Calculated properties

LaBiFe2O6 (space group R32) by PBEsol+SOC (remark: doubtful: it includes the strain energy of another functional's geometry) → ΔH<sub>mix</sub> relative to LaFeO<sub>3</sub> (R-3c) and BiFeO<sub>3</sub> (R-3c) -1.805 meV/atom